[BEEF-vdW] ZrNb2C2 (Immm), (100) surface, 6.4 Å film: electronic density of states near the Fermi level (within about 0.2 eV) = 0.499 states/eV per atom
[optB88-vdW] nickel(II) metaborate (NiB₂O₄) (C2/c, #15), substitutional Br impurity at the O site (Br_O) (site 1 of 2), 12.5% Br-doped (remark: not the ground state): total spin magnetic moment of the cell = 3 μ_B, maximum spin magnetic moment on a single atom = 1.302 μ_B
[WC] Ni₆HfSb (P4/mmm, #123): electronic density of states near the Fermi level (within about 0.4 eV) = 0.542 states/eV per atom
[r²SCAN] full-Heusler Co₂FeGe, substitutional Zn impurity at the Co site (Zn_Co), 1 of 16 replaced (remark: doubtful: the average over energy may be far from the value at the Fermi level itself, and can even change the other way): electronic density of states near the Fermi level (within about 0.4 eV) = 0.338 states/eV per atom, spin polarisation near the Fermi level = -13.88 %